Q: What does DFT (r2SCAN) give for NaBaMgGaSe₄ [I-4, No. 82]?
A: The ρ is 4.31 g/cc, the E_compound − E_competing phases is 23 meV/atom and the atomization energy per atom is 3.70 eV atom⁻¹.

Q: What does r2SCAN+U give for YTi2O5 [Pmn21]?
A: The ρ is 4.30 g/cc and the E_compound − E_competing phases is 71 meV/atom.

Q: What does r2SCAN+U give for NiPd4O5 [Cccm]?
A: The ρ is 7.70 g/cc, the E_compound − E_competing phases is 32 meV/atom and the density of states at the Fermi level is 0.04 per eV per atom.

Q: What does DFT (r2SCAN) give for Ti₇MoN₈ [R3m, No. 160] (NM calculation)?
A: The ρ is 5.90 g/cc, the atomization energy per atom is 6.53 eV atom⁻¹ and the density of states at the Fermi level is 0.353 per eV per atom.

Q: What does DFT (r2SCAN) give for V₃Co₂₀B₆ [Fm-3m, No. 225]?
A: The ρ is 8.30 g/cc, the E_compound − E_competing phases is 66 meV/atom, the atomization energy per atom is 5.21 eV atom⁻¹ and the density of states at the Fermi level is 0.79 per eV per atom.

Q: What does DFT (r2SCAN) give for Ca₂MgGe₂ [P4/mbm, No. 127]?
A: The ρ is 3.45 g/cc, the E_compound − E_competing phases is 88 meV/atom, the atomization energy per atom is 3.34 eV atom⁻¹ and the density of states at the Fermi level is 0.40 per eV per atom.

In the lab, Y2O3 (cubic, Ia-3) shows a density of 5.03 g/cm³ (X-ray density) and a cohesive energy of 7.27 eV per atom (atomization enthalpy at 298 K, thermochemical cycle).
Q: What does DFT (r2SCAN) give for Gd2S3-type Y₂O₃?
A: The ρ is 5.86 g/cc, the E_compound − E_competing phases is 101 meV/atom and the atomization energy per atom is 7.12 eV atom⁻¹.

Q: What does r2SCAN+U give for SrFeO₄ [I4₁/a, No. 88]?
A: The ρ is 4.18 g/cc and the E_compound − E_competing phases is 214 meV/atom.

Experimentally, LuVO4 (I41/amd) has a density of 6.23 g/cm³ (zircon type).
Q: What does r2SCAN+U give for zircon-type LuVO₄ [I4₁/amd, No. 141]?
A: The ρ is 6.29 g/cc and the E_compound − E_competing phases is -192 meV/atom.

Q: What does r2SCAN+U give for Nb3V5O20 [P1]?
A: The ρ is 3.60 g/cc and the E_compound − E_competing phases is 27 meV/atom.

Task: estimate the DFT (r2SCAN) result for SrHf₂N₃ [Immm, No. 71].
Answer: ρ 10.14 g/cc, E_compound − E_competing phases 173 meV/atom, atomization energy per atom 6.40 eV atom⁻¹ and density of states at the Fermi level 0.20 per eV per atom

Q: What does DFT (r2SCAN) give for Bi2In3O8 [C2/m]?
A: The ρ is 7.81 g/cc, the E_compound − E_competing phases is 101 meV/atom, the atomization energy per atom is 4.13 eV atom⁻¹ and the density of states at the Fermi level is 0.33 per eV per atom.

Q: What does r2SCAN+rVV10 give for Ba₂Pr₃Cu₄ [Immm, No. 71]?
A: The ρ is 5.80 g/cc, the E_compound − E_competing phases is 50 meV/atom and the density of states at the Fermi level is 0.73 per eV per atom.

Q: What does DFT (r2SCAN) give for NbCuGa₂ [P4/mmm, No. 123]?
A: The ρ is 8.38 g/cc, the E_compound − E_competing phases is 14 meV/atom, the atomization energy per atom is 4.32 eV atom⁻¹ and the density of states at the Fermi level is 0.20 per eV per atom.

Q: What does r2SCAN+rVV10 give for Tl₃Al₅As₈ [P-4, No. 81]?
A: The ρ is 5.57 g/cc, the E_compound − E_competing phases is 54 meV/atom and the atomization energy per atom is 3.48 eV atom⁻¹.

When NaTaO3 (Pnma) is measured, the density is 7.119 g/cm³ (perovskite type, X-ray cell volume).
Q: What does DFT (r2SCAN) give for orthorhombic NaTaO3 [Pnma]?
A: The ρ is 7.15 g/cc, the E_compound − E_competing phases is -56 meV/atom and the atomization energy per atom is 6.41 eV atom⁻¹.

Task: estimate the DFT (r2SCAN) result for Ca₃ZnAl₂Si₃ [P-62m, No. 189].
Answer: ρ 2.71 g/cc, E_compound − E_competing phases -10 meV/atom, atomization energy per atom 3.70 eV atom⁻¹ and density of states at the Fermi level 0.30 per eV per atom

Task: estimate the DFT (r2SCAN) result for Mg2GeTe4 [I-42m].
Answer: ρ 4.25 g/cc, E_compound − E_competing phases 40 meV/atom and atomization energy per atom 2.92 eV atom⁻¹

Q: What does DFT (r2SCAN) give for Ag₂BeSiO₄ [I-4, No. 82]?
A: The ρ is 5.92 g/cc, the E_compound − E_competing phases is 9 meV/atom and the atomization energy per atom is 5.13 eV atom⁻¹.

Q: What does r2SCAN+rVV10 give for BNH [Cm, No. 8]?
A: The ρ is 1.62 g/cc and the atomization energy per atom is 5.32 eV atom⁻¹.

Task: estimate the DFT (r2SCAN) result for MgZn₂Sb₂ [P-3m1, No. 164].
Answer: ρ 5.65 g/cc, E_compound − E_competing phases 20 meV/atom, atomization energy per atom 2.14 eV atom⁻¹ and density of states at the Fermi level 0.11 per eV per atom

Q: What does DFT (r2SCAN) give for Cu₃GaS₄ [Pmn2₁, No. 31]?
A: The ρ is 4.49 g/cc, the E_compound − E_competing phases is 14 meV/atom, the atomization energy per atom is 3.79 eV atom⁻¹ and the density of states at the Fermi level is 0.67 per eV per atom.

Task: estimate the r2SCAN+rVV10 result for chalcopyrite BeGeAs₂.
Answer: ρ 4.91 g/cc, E_compound − E_competing phases -66 meV/atom and atomization energy per atom 3.76 eV atom⁻¹

Q: What does DFT (r2SCAN) give for Y₅Ga₂Pb₁₃ [Pm, No. 6]?
A: The ρ is 9.89 g/cc, the E_compound − E_competing phases is 49 meV/atom, the atomization energy per atom is 3.52 eV atom⁻¹ and the density of states at the Fermi level is 0.54 per eV per atom.

Task: estimate the r2SCAN+rVV10 result for Ag₆GeO₄(SeO₄) [I4₁/amd, No. 141].
Answer: ρ 6.84 g/cc, E_compound − E_competing phases -11 meV/atom and atomization energy per atom 3.71 eV atom⁻¹

Q: What does DFT (r2SCAN) give for ZnGa₂SnP₄ [I-42m, No. 121]?
A: The ρ is 4.34 g/cc, the E_compound − E_competing phases is 7 meV/atom and the atomization energy per atom is 3.39 eV atom⁻¹.

Task: estimate the DFT (r2SCAN) result for HfTaWB₂ [Amm2, No. 38].
Answer: ρ 14.69 g/cc, E_compound − E_competing phases 80 meV/atom, atomization energy per atom 7.58 eV atom⁻¹ and density of states at the Fermi level 0.34 per eV per atom

Task: estimate the DFT (r2SCAN) result for SrCa₄SnSi₂O₈I₄ [P1, No. 1].
Answer: ρ 4.01 g/cc, E_compound − E_competing phases 26 meV/atom and atomization energy per atom 5.20 eV atom⁻¹

Q: What does DFT (r2SCAN) give for LuHfN₂ [P4/mmm, No. 123] (NM calculation)?
A: The ρ is 12.92 g/cc, the atomization energy per atom is 7.06 eV atom⁻¹ and the density of states at the Fermi level is 0.188 per eV per atom.

Task: estimate the DFT (r2SCAN) result for Ir₂Pt [P-3m1, No. 164].
Answer: ρ 22.03 g/cc, E_compound − E_competing phases 47 meV/atom, atomization energy per atom 6.57 eV atom⁻¹ and density of states at the Fermi level 1.11 per eV per atom

Q: What does hybrid DFT (HSE06) give for LuHfVB₆ [Pbam, No. 55]?
A: The ρ is 8.98 g/cc and the E_compound − E_competing phases is -5 meV/atom.

Experimentally, SeO2 (selenolite, tetragonal, P42/mbc) has a density of 4.161 g/cm³ (299 K, X-ray diffraction).
Task: estimate the r2SCAN+rVV10 result for β-SeO2 [Pmc21].
Answer: ρ 4.41 g/cc, E_compound − E_competing phases -194 meV/atom and atomization energy per atom 3.55 eV atom⁻¹